transition-state theory on RPBE with r2SCAN+rVV10's prefactor predicts that a single Cu adatom at an A-type step on Cu(111) with Ge in every other edge site (remark: the same calculation in r2SCAN+rVV10 missed its lab check on barriers; the added element's arrangement is assumed; the prefactor is assumed, and may be tenfold off; only a scale, as the barrier is under 3 kT) has a rate constant k(400 °C) per path for descent of the step by the exchange mechanism of 1.9e+11 s⁻¹.
transition-state theory on RPBE with PBEsol's prefactor gives a single Ir adatom at an A-type step on Ir(111) with Mn in every other edge site (remark: the same calculation in r2SCAN+rVV10 missed its lab check on barriers; the adatom is metastable, as it's lower once it enters or rearranges the surface; the added element's arrangement is assumed; the prefactor is assumed, and may be tenfold off) a rate constant k(25 °C) per path for descent of the step by the exchange mechanism of 3.4e+09 s⁻¹, a rate constant k(100 °C) per path for descent of the step by the exchange mechanism of 1.3e+10 s⁻¹ and a rate constant k(250 °C) per path for descent of the step by the exchange mechanism of 6.2e+10 s⁻¹.
transition-state theory on RPBE with PBEsol's prefactor gives a single adsorbed Ru atom at a B step on Ru(0001) with a triangular microfacet and an ordered Ge in every third edge site (remark: the same calculation in r2SCAN+rVV10 missed its lab check on barriers; the adatom is metastable, as it's lower once it enters or rearranges the surface; functionals disagree on its spin; the added element's arrangement is assumed; the prefactor is assumed, and may be tenfold off) a rate constant k(25 °C) per path for descent of the step by the exchange mechanism of 1e+11 s⁻¹.
transition-state theory on PBEsol predicts that a single Rh adatom at an A-type step on Rh(111) (remark: the same calculation in r2SCAN+rVV10 missed its lab check on barriers; the prefactor is assumed, and may be tenfold off) has a rate constant k(25 °C) per path for descent of the step by the exchange mechanism of 57000 s⁻¹, a rate constant k(100 °C) per path for descent of the step by the exchange mechanism of 1.9e+06 s⁻¹, a rate constant k(250 °C) per path for descent of the step by the exchange mechanism of 1.1e+08 s⁻¹ and a rate constant k(400 °C) per path for descent of the step by the exchange mechanism of 9.9e+08 s⁻¹.